First-principles data

r2SCAN run on NbCoSi in Pnma finished: rms electron velocity at the Fermi level = 2.27 10⁵ m/s, intraband plasma frequency for a-axis polarisation = 1.28 eV, Drude plasma frequency for E ∥ b = 1.84 eV, ωp,c = 1.62 eV
r2SCAN run on orthorhombic Ta3MnRu4 in #47, (001) surface plane (remark: on the TaRu side of (001), with the saddle 0.88 eV below the gas) finished: ΔE‡_diss from H2O(g) (r²SCAN) = 0.00 eV
r2SCAN run on Ga4SnS4 in Pa-3 finished: bulk modulus = 39 GPa
r2SCAN run on hexagonal NbMnSi in #189, (11-21) surface plane (remark: on the MnSi side of (11−21), nearest to Nb) finished: r2SCAN H2* dissociation barrier = 0.03 eV, r2SCAN transition-state energy for H2 dissociation = -0.59 eV
r2SCAN run on monoclinic Cu2CdSnTe2S2 in #5, (31-1) surface plane (remark: may be polar) finished: surface energy σ = 0.39 J/m²
r2SCAN run on Ta8Os in I4/mmm finished: bulk modulus = 224 GPa
r2SCAN run on C15 HfNi2, (111) surface plane, no spin finished: surface energy σ = 2.28 J/m²
r²SCAN+rVV10 run on stannite copper zinc germanium selenide in #121, (001) surface plane finished: E_vac − E_VBM = 4.86 eV